First-principles data

t-ZrO2 (001) slab in vacuum (P42/nmc, 6 cation layers), indexed with a = 3.6 Å, b = 3.6 Å, c = 5.2 Å, coverage of 2 NH3 per 26 Å² on each surface by one-shot HSE06 on r2SCAN+rVV10 orbitals and geometries (remark: not checked against measurements; it may have no barrier to the lower form; sensitive to the arrangement of H; only metastable) → ionization potential change ΔI compared with the bare slab (bulk valence band top to vacuum level, both faces averaged) -3.62 eV
freestanding HfO2 membrane with (100) faces and 6 cation layers, derived from the polar oIII polymorph (Pca2_1), polar axis along c, 1 H2O adsorbed on each surface per 25 Å² cell by one-shot HSE06 on r2SCAN+rVV10 orbitals and geometries (remark: not checked against measurements; sensitive to the arrangement of H) → ionization potential change ΔI compared with the bare slab (bulk valence band top to vacuum level, both faces averaged) -0.82 eV
freestanding (100)-oriented antipolar Pbca Hf0.5Zr0.5O2 thin film with a thickness of 6 cation layers, planes indexed in a 10.0 × 5.2 × 5.1 Å lattice, alternating hafnium and zirconium planes, NH replacing oxygen at 1 site(s) per 27 Å² on each face by one-shot HSE06 on r2SCAN+rVV10 orbitals and geometries (remark: not checked against measurements; sensitive to the arrangement of H) → ionization potential change ΔI compared with the bare slab (bulk valence band top to vacuum level, both faces averaged) -0.84 eV